DFT results

With HSE06, we obtain for the (100) surface plane of F$_6$MgRa$_2$ (I4/mmm, tetragonal) (film thickness 4.1 Å) a mean distance to the closest neighbouring atom of 2.248 angstrom, a film thickness measured between the outermost atomic centers of 4.376 angstrom and a shortest interatomic distance of 1.899 angstrom.
Calculations on the (010) surface plane of CuO$_3$Y (Pbcm, orthorhombic) (film thickness 12.1 Å) with HSE06 yield a mean distance to the closest neighbouring atom of 1.901 angstrom, a film thickness measured between the outermost atomic centers of 10.31 angstrom and a shortest interatomic distance of 1.786 angstrom.
With r2SCAN, we obtain for the (010) surface of CaLaNiCu (Amm2) (3.9 Å film) a mean distance to the closest neighbouring atom of 2.646 angstrom, a film thickness measured between the outermost atomic centers of 2.721 angstrom and a shortest interatomic distance of 2.483 angstrom.
With PBEsol, we obtain for a (111) slab of Sn$_3$Yb (t ≈ 11 Å, outermost Sn atoms replaced with In) a mean distance to the closest neighbouring atom of 3.203 angstrom, a vertical distance between the top and bottom atoms of 8.089 angstrom and a distance from a substituted site to the nearest host atom in the film of 3.231 angstrom.
With r2SCAN, we obtain for the (010) surface plane of C$_2$Hf$_4$N$_3$Nb (Cm, monoclinic) (film thickness 9.0 Å) a mean distance to the closest neighbouring atom of 2.165 angstrom, a film thickness measured between the outermost atomic centers of 6.943 angstrom and a shortest interatomic distance of 2.020 angstrom.
With PBEsol, we obtain for the (100) surface plane of AlBaPd$_2$ (Pmmn, orthorhombic) (film thickness 4.3 Å) a mean distance to the closest neighbouring atom of 2.651 angstrom, a film thickness measured between the outermost atomic centers of 2.589 angstrom and a shortest interatomic distance of 2.437 angstrom.
With PBEsol, we obtain for a (100) film of YZrGe (about 8 Å thick (on the ordered crystal's own axes), with Tb for the outermost Y) a mean distance to the closest neighbouring atom of 2.845 angstrom, a vertical distance between the top and bottom atoms of 6.247 angstrom and a distance from a substituted site to the nearest host atom in the film of 2.907 angstrom.
With r2SCAN, we obtain for the (001) surface plane of Au$_3$InSn (Pmmn, orthorhombic) (film thickness 9.8 Å) a mean distance to the closest neighbouring atom of 2.793 angstrom, a film thickness measured between the outermost atomic centers of 7.338 angstrom and a shortest interatomic distance of 2.782 angstrom.
With HSE06, we obtain for the (001) surface of ScSe2 (C2/m) (5.2 Å film) a mean distance to the closest neighbouring atom of 2.516 angstrom, a film thickness measured between the outermost atomic centers of 3.194 angstrom and a shortest interatomic distance of 2.396 angstrom.
With HSE06, we obtain for the (100) surface of Ca2MgS3 (Immm) (11.6 Å film) a mean distance to the closest neighbouring atom of 2.604 angstrom, a film thickness measured between the outermost atomic centers of 9.908 angstrom and a shortest interatomic distance of 2.406 angstrom.
With r2SCAN, we obtain for the (100) surface of YNbSn (P4/nmm) (8.3 Å film) a mean distance to the closest neighbouring atom of 2.930 angstrom, a film thickness measured between the outermost atomic centers of 6.702 angstrom and a shortest interatomic distance of 2.806 angstrom.
Calculations on the (11$\bar{2}$0) surface plane of CaNi$_2$Sb$_2$Zr (R3m, rhombohedral) (film thickness 8.7 Å) with r2SCAN yield a mean distance to the closest neighbouring atom of 2.558 angstrom, a film thickness measured between the outermost atomic centers of 6.982 angstrom and a shortest interatomic distance of 2.444 angstrom.
With r2SCAN, we obtain for the (100) surface plane of CuSeY$_2$ (Cmcm, orthorhombic) (film thickness 15.4 Å) a mean distance to the closest neighbouring atom of 2.797 angstrom, a film thickness measured between the outermost atomic centers of 14.49 angstrom and a shortest interatomic distance of 2.639 angstrom.
Calculations on the (100) surface plane of CdHg$_4$Se$_3$Te$_2$ (Imm2, orthorhombic) (film thickness 6.7 Å) with r2SCAN yield a mean distance to the closest neighbouring atom of 2.671 angstrom, a film thickness measured between the outermost atomic centers of 5.100 angstrom and a shortest interatomic distance of 2.610 angstrom.
Calculations on the (11$\bar{2}$0) surface plane of C$_2$In$_2$TaTi$_3$ (P3m1, trigonal) (film thickness 7.8 Å) with r2SCAN yield a mean distance to the closest neighbouring atom of 2.283 angstrom, a film thickness measured between the outermost atomic centers of 6.345 angstrom and a shortest interatomic distance of 1.996 angstrom.
With r2SCAN, we obtain for the (110) surface plane of Rh$_3$Ti$_2$Y (P4/mmm, tetragonal) (film thickness 8.7 Å) a mean distance to the closest neighbouring atom of 2.619 angstrom, a film thickness measured between the outermost atomic centers of 7.478 angstrom and a shortest interatomic distance of 2.472 angstrom.